GaP(001)-2×2:H, neutral S atom on P's site, one hydrogen atom per dimer, 1.18 nm² surface cell by r2SCAN+rVV10 (remark: this method missed its lab check) -> subsurface segregation energy from the ninth to the seventh atomic plane (negative if favourable) -0.02 eV